First-principles data

We ran PBEsol on a neutral missing titanium atom (v(Ti)) in Al3RuTi2 (P63/mmc, #194) (cell size N_atoms = 36) and found that its electronic density of states near the Fermi level (within about 0.4 eV) is 0.861 states/eV per atom. When Co6TaZrSc4 (I4/mmm, #139) is calculated with AM05+SOC, the electronic density of states near the Fermi level (within about 0.4 eV) is 0.793 states/eV per atom, the maximum spin magnetic moment on a single atom is 0.603 Bohr magnetons and the magnitude of the largest atomic orbital magnetic moment is 0.035 Bohr magnetons. When Hf3TiSe8 (P2/m) is calculated with r²SCAN-L, the electronic density of states near the Fermi level (within about 0.4 eV) is 0.126 states/eV per atom. We ran r²SCAN+SOC on Ru substituting for Ir (site 1 of 2) in Ti2MnIr2NiAl2 (P-4m2) (1 in 8) and found that its electronic density of states near the Fermi level (within about 0.4 eV) is 0.440 states/eV per atom. We ran HSEsol on Sr2Mg6Sn3 (P31m) and found that its electronic density of states near the Fermi level (within about 0.4 eV) is 0.271 states/eV per atom. We ran OFR2 on In3Pd4CaSr2 (P-4m2, #115) and found that its electronic density of states near the Fermi level (within about 0.4 eV) is 0.546 states/eV per atom. We ran LAK on substitutional silicon on the germanium site (Si(Ge)) in Al3PtMg3Ge2 (P-62m, #189) (on 1 of 6 sublattice sites) (remark: doubtful) and found that its electronic density of states near the Fermi level (within about 0.4 eV) is 0.222 states/eV per atom. We ran r²SCAN-L on substitutional platinum on the hafnium site (Pt(Hf)) (12-fold site) in Hf5Te4 (I4/m, #87) (6.67% Pt-doped) and found that its electronic density of states near the Fermi level (within about 0.4 eV) is 0.578 states/eV per atom. We ran r²SCAN-L on A15 Nb3Ge (Pm-3n) and found that its electronic density of states near the Fermi level (within about 0.4 eV) is 1.092 states/eV per atom. We ran HSE06 on Ni12Co5Fe (Cmmm, #65) and found that its electronic density of states near the Fermi level (within about 0.4 eV) is 0.341 states/eV per atom, its spin polarization near the Fermi level is -32.71 % and its maximum spin magnetic moment on a single atom is 3.337 Bohr magnetons. We ran rVV10 on Ag substituting for Se (site 2 of 3) in HfSe3 (P21/m) (1 in 24) and found that its electronic density of states near the Fermi level (within about 0.4 eV) is 0.139 states/eV per atom. We ran WC on a neutral La vacancy (site 2 of 2) in La6CuSe5 (C2/m) (36-atom cell) and found that its electronic density of states near the Fermi level (within about 0.4 eV) is 0.657 states/eV per atom.